- NbNiAs (Pnma): hybrid DFT (HSE06) (remark: doubtful: it includes the strain energy of another functional's geometry) E_f -0.69 eV/atom
- Rh5Ni4 (I4/mmm): DFT (r2SCAN) (remark: doubtful) E_f 0.03 eV/atom
- HgK₂Se₄Sn (I4̄2m): hybrid DFT (HSE06) E_f -0.83 eV/atom
- EuGeMg₂Si (Cmcm): DFT-PBEsol E_f -0.46 eV/atom
- B₂La₄N₅ (C2/m): TPSS (remark: doubtful: it includes the strain energy of another functional's geometry) E_f -1.38 eV/atom
- AgIn₄ (I4/m): r2SCAN+SOC E_f 0.04 eV/atom
- CaO₆V₂ (C2/c): DFT (r2SCAN) E_f -2.81 eV/atom [observed: CaO6V2 (C2/m): formation enthalpy -2329.3 kJ/mol (single crystal, 298 K)]
- CuHf₅Rh₄ (P4/mmm): DFT (r2SCAN) E_f -0.74 eV/atom